Simulation summary

Task: estimate the PBEsol result for the Ti-Pt-Al compound Ti₂PtAl₃ (space group P6₃/mmc, No. 194) (+1% equibiaxial strain in (0001)).
Answer: DOS within ~0.4 eV of EF 0.968 states/eV per atom, spin polarization P close to the Fermi level -2.64 %, maximum local spin moment 0.167 Bohr magnetons, energy relative to the unstrained structure 2.490 meV atom⁻¹ and mean in-plane stress (negative in compression) 2.537 GPa

Task: estimate the r2SCAN result for the scandium bismuth ruthenium oxide ScBi₃Ru₂O₉ (space group C2/m, No. 12) (at p = 5 GPa).
Answer: DOS within ~0.4 eV of EF 0.270 states/eV per atom, spin polarization P close to the Fermi level -71.69 % and maximum local spin moment 0.747 Bohr magnetons

Task: estimate the HSE06 result for the Mn-Fe-Ni compound Mn₅Fe₂Ni₇ (space group P4/mmm, No. 123) (+1.2% equibiaxial strain in (001)).
Answer: DOS within ~0.4 eV of EF 0.162 states/eV per atom, spin polarization P close to the Fermi level 41.15 % and maximum local spin moment 4.014 Bohr magnetons

Q: What does PBEsol give for Al₄In₂N₃As₃ (space group Cm, No. 8)?
A: The DOS within ~0.4 eV of EF is 0.145 states/eV per atom.

Q: What does rev-vdW-DF2 give for ZrTi3SSe7 (space group Cm)?
A: The DOS within ~0.4 eV of EF is 0.323 states/eV per atom.

Task: estimate the r2SCAN result for the molybdenum nickel gallium sulfide Mo₄NiGaS₈ (space group F4̄3m, No. 216) (lattice parameters set to Cr₄NiGaS₈ values).
Answer: DOS within ~0.4 eV of EF 0.457 states/eV per atom, GH 42.61 GPa, Young's modulus E in the Hill approximation 115.1 GPa, elastic constant C11 173.6 GPa, elastic constant C12 106.3 GPa and elastic constant C44 49.88 GPa

Q: What does HSE06 give for the La-Ni-Au-In compound La₁₂NiAuIn₄ (space group P6̄2m, No. 189)?
A: The DOS within ~0.4 eV of EF is 0.945 states/eV per atom.

Q: What does PBEsol give for ZnVO3 (space group C2/c) (spins alternating (001) planes)?
A: The DOS within ~0.4 eV of EF is 0.590 states/eV per atom, the maximum local spin moment is 1.153 Bohr magnetons and the ΔE with respect to the FM-initialized state is 76.18 meV per V atom.